Al7Ni2Co5 (space group C2/m, monoclinic), neutral Co antisite on the Ni site, pure-element reservoirs, 28-atom supercell by r2SCAN -> formation energy 0.37 eV
La2Rh3ZnGe4 (space group P-4m2), neutral Zn-on-Rh antisite (4-fold site), 30-atom cell, from the pure elements by PBEsol -> formation energy 0.26 eV
Al6GaAs6Sb (space group R3m, rhombohedral), neutral Sb antisite on the Al site (site 4 of 6), pure-element reservoirs, 42-atom supercell by PBEsol -> formation energy 2.45 eV
ZnAs2 (space group I4_122, tetragonal), neutral interstitial H, in the zinc-rich limit, using a cell of 24 atoms by TPSS (remark: doubtful: it includes the strain energy of another functional's geometry) -> formation energy 1.18 eV
Cd2Hg3STe4 (space group Cm), neutral Cd-on-Hg antisite (site 2 of 3), 30-atom cell, from the pure elements by PET-MAD-S 1.6 (machine-learned potential) -> formation energy -0.75 eV
TiIn2CaO6 (space group R3, rhombohedral), neutral Ca self-interstitial, pure-element reservoirs, 40-atom supercell by MACE-MPA-0 (machine-learned potential) -> formation energy -0.26 eV
InPd2 (space group C2/m, monoclinic), neutral interstitial B, in the palladium-rich limit, using a cell of 36 atoms by r2SCAN -> formation energy 1.00 eV
NbTaHf (space group P3m1, trigonal), neutral Hf antisite on the Nb site, pure-element reservoirs, 27-atom supercell by HSE06 (remark: doubtful: it includes the strain energy of another functional's geometry) -> formation energy 0.23 eV
Sb8Se3 (space group C2/m), neutral Sb vacancy (site 1 of 4), 44-atom cell, Se-rich by LDA (remark: doubtful: it includes the strain energy of another functional's geometry) -> formation energy 1.53 eV
Zr5C4N (space group Immm, orthorhombic), neutral N antisite on the C site (site 1 of 2), pure-element reservoirs, 30-atom supercell by HSE06 (remark: doubtful: it includes the strain energy of another functional's geometry) -> formation energy -1.86 eV
SnAlAu2Ba (space group P4/nmm, tetragonal), neutral Sn antisite on the Au site (4-fold site), pure-element reservoirs, 30-atom supercell by HSE06 (remark: doubtful: it includes the strain energy of another functional's geometry) -> formation energy 0.43 eV
BaCaGeS4 (space group P21/m), neutral Ge-on-Ca antisite, 56-atom cell, from the pure elements by HSE06 (remark: doubtful: it includes the strain energy of another functional's geometry) -> formation energy 4.50 eV
TaW3SSe7 (space group Pm), neutral Se interstitial, 24-atom cell, from the pure elements by PET-OMAD-S (machine-learned potential) (remark: doubtful: it includes the strain energy of another functional's geometry) -> formation energy 2.44 eV
Pb7SSe2Te4 (space group P1, triclinic), neutral S antisite on the Pb site (site 1 of 7), pure-element reservoirs, 28-atom supercell by HSE06 (remark: doubtful: it includes the strain energy of another functional's geometry) -> formation energy 2.17 eV
Cd5Mg2STe6 (space group Cm, monoclinic), neutral Mg antisite on the Cd site (site 1 of 5), pure-element reservoirs, 28-atom supercell by HSE06 (remark: doubtful: it includes the strain energy of another functional's geometry) -> formation energy -1.13 eV
Ni8YCa3 (space group Cm, monoclinic), neutral Ca antisite on the Ni site (site 2 of 4), pure-element reservoirs, 36-atom supercell by LDA (remark: doubtful: it includes the strain energy of another functional's geometry) -> formation energy 1.61 eV
ZnAu4PdMg2 (space group P4/mmm, tetragonal), neutral Pd antisite on the Au site, pure-element reservoirs, 32-atom supercell by mBEEF (remark: doubtful: it includes the strain energy of another functional's geometry) -> formation energy -0.20 eV
Pd3Sr3Si (space group P-1, triclinic), neutral vacancy on the Pd sublattice (next to 2 Pd), pure-element reservoirs, 28-atom supercell by HSE06 (remark: doubtful: it includes the strain energy of another functional's geometry) -> formation energy 1.51 eV
Pd8YCaB2 (space group P-31m, trigonal), neutral B antisite on the Pd site (13-fold site), pure-element reservoirs, 36-atom supercell by PBEsol -> formation energy 1.75 eV
WTa4C2N3 (space group P3m1, trigonal), neutral vacancy on the Ta sublattice (site 2 of 4), pure-element reservoirs, 40-atom supercell by HSE06 (remark: doubtful: it includes the strain energy of another functional's geometry) -> formation energy 4.38 eV
W3Ru3Pt2 (space group Pmmm), neutral Ru-on-W antisite (next to 4 Pt, 4 Ru and 4 W), 32-atom cell, from the pure elements by HSE06 (remark: doubtful: it includes the strain energy of another functional's geometry) -> formation energy -0.13 eV
Ni3Mn (space group I4/mmm, tetragonal), neutral Mn antisite on the Ni site (site 2 of 2), in the manganese-rich limit, using a cell of 32 atoms by r2SCAN (remark: not the ground state; doubtful: the run may have ended in a false, metastable or unconverged electronic or spin state) -> formation energy -0.13 eV
Sn2CsBr5 (space group Fmmm, orthorhombic), neutral vacancy on the Br sublattice (4-fold site), pure-element reservoirs, 32-atom supercell by r2SCAN -> formation energy 3.28 eV
GaV8C4 (space group P-1, triclinic), neutral vacancy on the vanadium sublattice (site 4 of 4), pure-element reservoirs, 26-atom supercell by r²SCAN+D3(BJ)-ATM (remark: doubtful: it includes the strain energy of another functional's geometry) -> formation energy 4.07 eV